WMoS4 (Pm), two-dimensional (2D) nanosheet, layer count 3
functional: optB88-vdW
remark: doubtful
conduction band minimum below the vacuum level: 4.49 eV

rutile CoF2, ε_biaxial = -1.6%, strain plane (001)
functional: DFT-PBEsol
calculated HOMO-LUMO energy gap ΔE_HL: 0.022 eV

rock-salt ZrC
functional: DFT-r2SCAN
DOS near E_F (about ±0.2 eV): 0.133 states/eV per atom

RuRhAl2 (P4/mmm)
functional: DFT-PBEsol
formation energy from the elements: -0.88 eV per atom

PbO (Pmn21), two-dimensional (2D) nanosheet, thickness 1 layer
functional: HSE06@PBE
ionization energy: 5.52 eV

InAl3AsPSb2 (Pmm2)
functional: DFT (LDA)
formation energy from the elements: -0.25 eV per atom

Ga4AlN3P2 (R3m), point defect Si_N (next to 1 Al and 3 Ga), 16.7% Si doping
functional: r2SCAN+D3(BJ)
DOS near E_F (about ±0.4 eV): 0.078 states/eV per atom

SnPbGe2 (R3m), (11-20) surface, 4.5 Å thin film
functional: DFT (LDA)
calculated E_g: 0.21 eV

PtPd3Ni2Si3 (Amm2), (010) surface, 10.6 Å thin film
functional: PET-OMat-S (machine-learned potential)
E_surf: 1.75 J m-2

TiGeSi (P21/c), (010) surface, 7.3 Å thin film
functional: DFT-r2SCAN
E_vac − E_F: 3.97 eV

ferroelectric LiNbO3, (11-20) surface, 5.1 Å thin film
functional: DFT-PBEsol
conduction band minimum below the vacuum level: 2.78 eV
expt.: LiNbO3 (R3c): electron affinity 1.5 eV

MoSSe (P63mc)
functional: HSE06@PBE
calculated minimum direct energy gap: 2.213 eV

Pt2Sn3 (P63/mmc)
functional: DFT-PBEsol
cell length a: 4.355 Å
cell length c: 13.00 Å
expt.: a = 4.33, c = 12.96 Å (D5b)

GeSiN2O (Cm)
functional: PBE+D3(BJ)
remark: doubtful: it includes the strain energy of another functional's geometry
formation energy from the elements: -1.08 eV per atom

2H-Ag, (0001) surface, 14.5 Å thin film
functional: PBE+SOC
DOS near E_F (about ±0.2 eV): 0.298 states/eV per atom

ZrTiSeS5 (Pm), two-dimensional (2D) nanosheet, layer count 2
functional: DFT-HSE06
remark: doubtful: the run may have ended in a false, metastable or unconverged electronic or spin state
conduction band minimum below the vacuum level: 5.41 eV